DFT results

Calculations on orthorhombic TaNiAs2 [Pnma] with r2SCAN meta-GGA yield a theoretical VBM–CBM gap of 0.00 eV.

With the study of doping limits (r2SCAN, against HSE06's band edges), we obtain for Ga12O17S [Cm] a p-type dopability limit above the valence band edge of 1.35 eV and an n-type dopability limit below the conduction-band minimum (CBM) of -0.57 eV.

With r2SCAN meta-GGA, we obtain for the (10-10) surface of Ru3Ir [P63/mmc] an E_surf of 3.21 J m-2.

Calculations on triclinic PtAl7F24 [P-1] with r2SCAN meta-GGA yield a formation energy from the elements of -3.50 eV per atom.

Calculations on rhombohedral MgGeWN4 [R3] with r2SCAN meta-GGA yield a modulus of rigidity of 49 GPa and a Young's modulus (Y) of 130 GPa.

Calculations on trigonal Na4Ca2GeSe2 [P-3m1] with HSE06 hybrid DFT yield a theoretical VBM–CBM gap of 0.78 eV.

Calculations on monoclinic W14Os3Ir15 [P2_1/m] with r2SCAN meta-GGA yield a theoretical VBM–CBM gap of 0.00 eV.

Calculations on the neutral Va_Bi defect in hexagonal Y5AgBi3 [P6_3/mcm] with r2SCAN meta-GGA yield a ΔM_tot per vacancy of 2.87 Bohr magnetons.